Computed values

ZnF₂ bulk [P42/mnm], etch reaction ZnF2(s) + N2H4(g) → ZnF2(N2H4)(g) by rev-vdW-DF2//r2SCAN+rVV10 (remark: only r2SCAN+rVV10 has a lab check's verdict) → energy change of the overall reaction per etched atom 1.23 eV
HfF4(100) with one added HfF4 unit, reaction Hf* + 4 F* + 2 HNMe2(g) → HfF2(NMe2)2(g) + 2 HF(g) at the added Hf atom (originally bonded to 6 F), 1.52 nm² cell by RPBE//r2SCAN+rVV10 (remark: r2SCAN+rVV10 missed its lab check on which materials etch) → energy change of the overall reaction per etched atom 2.31 eV
CuCl(110), reaction Cu* + Cl* + Hacnac(g) → Cu vacancy + Cu(acnac)(g) + HCl(g) (acnac = 4-iminopent-2-en-2-olate) at a top Cu atom (originally bonded to 3 Cl), 1.60 nm² cell by rev-vdW-DF2//r2SCAN+rVV10 (remark: r2SCAN+rVV10 missed its lab check on which materials etch; the whole slab distorted, so it may not be the real surface) → energy change of the overall reaction per etched atom 2.58 eV
α-AlF₃(011̄2) at its fivefold-coordinated site, reaction Al* + 3 F* + 3 Htfac(g) → Al vacancy + Al(tfac)3(g) + 3 HF(g) (tfac = trifluoroacetylacetonate) at a top Al atom (originally bonded to 5 F), 1.92 nm² supercell by HSE06-D3(BJ)//r2SCAN+rVV10 (remark: r2SCAN+rVV10 missed its lab check on which materials etch) → energy change of the overall reaction per etched atom 3.93 eV
fluorinated monoclinic ZrO₂(1̄11) surface at a F coverage of 18.0 nm⁻², reaction Zr* + 4 F* + CH3CN(g) → Zr vacancy + ZrF4(CH3CN)(g) at a top Zr atom (originally bonded to 6 F; already out on the surface, 6.4 Å from its lattice site), after surface restructuring, in a cell of 1.33 nm² by ωB97M-V//r2SCAN+rVV10 (remark: not checked against measurements; the surface has many rebuilt forms, and lower ones may exist; the surface is metastable, as it has a lower form) → energy change of the overall reaction per etched atom 1.74 eV
(111) crystal plane of beta-phase PbF₂, as a surface, reaction Pb* + 2 F* + Ga(NMe2)3(g) → Pb vacancy + PbF(NMe2)(g) + GaF(NMe2)2(g) at a top Pb atom (originally bonded to 7 F), 1.35 nm² supercell by HSE06-D3(BJ)//r2SCAN+rVV10 (remark: r2SCAN+rVV10 missed its lab check on which materials etch; may include a rearrangement of the surface; the vacancy's form may be peculiar to r2SCAN+rVV10) → energy change of the overall reaction per etched atom 3.18 eV
sixfold-coordinated site on GaF₃(011̄2), reaction Ga* + 3 F* + C2H6(g) → Ga vacancy + GaF2(C2H5)(g) + HF(g) at a top Ga atom (originally bonded to 6 F), 2.01 nm² supercell by r2SCAN+rVV10 (remark: this method missed its lab check on which materials etch) → energy change of the overall reaction per etched atom 5.26 eV
β-ZrF₄(100) with one extra ZrF₄ unit, reaction Zr* + 4 F* + THF(g) → ZrF4(THF)(g) at the added Zr atom (originally bonded to 6 F), 1.54 nm² supercell by r2SCAN+rVV10 (remark: not checked against measurements) → energy change of the overall reaction per etched atom 0.99 eV
fluorinated rutile SnO₂ (110) facet with 9.3 × 10¹⁴ F atoms/cm², reaction Sn* + 4 F* + 3 CH3OH(g) → Sn vacancy + SnF(OCH3)3(g) + 3 HF(g) at a top Sn atom (originally bonded to 5 O and 1 F), 1.29 nm² supercell by rev-vdW-DF2//r2SCAN+rVV10 (remark: r2SCAN+rVV10 missed its lab check on which materials etch; sensitive to the slab's thickness; the last uptake includes an O atom's return to its site) → energy change of the overall reaction per etched atom 5.42 eV
5-coordinated surface site of ScF₃ (100), reaction Sc* + 3 F* + 3 H2O(g) → Sc vacancy + Sc(OH)3(g) + 3 HF(g) at a top Sc atom (originally bonded to 5 F), 1.62 nm² supercell by RPBE//r2SCAN+rVV10 (remark: r2SCAN+rVV10 missed its lab check on which materials etch; includes a rearrangement of the surface; the vacancy's form may be peculiar to r2SCAN+rVV10) → energy change of the overall reaction per etched atom 6.62 eV
MgF2(110), reaction Mg* + 2 F* + 2 SiI4(g) → Mg vacancy + MgI2(g) + 2 SiFI3(g) at a top Mg atom (originally bonded to 5 F), 1.58 nm² cell by ωB97M-V//r2SCAN+rVV10 (remark: r2SCAN+rVV10 missed its lab check on which materials etch) → energy change of the overall reaction per etched atom 4.25 eV
Y₂O₃ bulk [Ia-3], etch reaction 1/2 Y2O3(s) + 3 HCl(g) + 2 NH3(g) → YCl3(NH3)2(g) + 1.5 H2O(g) by ωB97M-V//r2SCAN+rVV10 (remark: only r2SCAN+rVV10 has a lab check's verdict) → energy change of the overall reaction per etched atom -1.46 eV
CrF₃ bulk [R-3c], etch reaction CrF3(s) + 2 HCl(g) → CrFCl2(g) + 2 HF(g) by RPBE//r2SCAN+rVV10 (remark: only r2SCAN+rVV10 has a lab check's verdict) → energy change of the overall reaction per etched atom 1.40 eV
bulk SrF2 [Fm-3m], etch reaction SrF2(s) + CF3COOH(g) → SrF(CF3COO)(g) + HF(g) by ωB97M-V//r2SCAN+rVV10 (remark: only r2SCAN+rVV10 has a lab check's verdict) → energy change of the overall reaction per etched atom 4.02 eV
fluorinated α-Al2O3(0001), with 10.2 F per nm², reaction Al* + 3 F* + CH3OH(g) → Al vacancy + AlF2(OCH3)(g) + HF(g) at a top Al atom (originally bonded to 3 F and 3 O), in a rebuilt form of the surface, 1.37 nm² cell by RPBE//r2SCAN+rVV10 (remark: r2SCAN+rVV10 missed its lab check on which materials etch; the surface has many rebuilt forms, and lower ones may exist) → energy change of the overall reaction per etched atom 3.29 eV
(101̄0) facet of LaCl₃, reaction La* + 3 Cl* + 2 SMe2(g) → La vacancy + LaCl3(SMe2)2(g) at a top La atom (originally bonded to 8 Cl), 1.96 nm² supercell by HSE06-D3(BJ)//r2SCAN+rVV10 (remark: not checked against measurements) → energy change of the overall reaction per etched atom 3.04 eV